First-principles data

[r2SCAN] amorphous InGaZnO4 with a low mass density of 5.53 g cm⁻³, Ga atom (bonded to 4 O; 3.09 Å from the defect) at interstitial H (charge -1; as H on metal; nearest metals Zn at 1.7 Å, In at 1.9 Å, Ga at 3.1 Å, Ga at 3.4 Å and Zn at 3.4 Å) (remark: such values missed their lab check; a learned potential made the glass; usually not the lowest form at this charge): C_Q(⁷¹Ga) = -14.6 MHz, η (EFG) = 0.58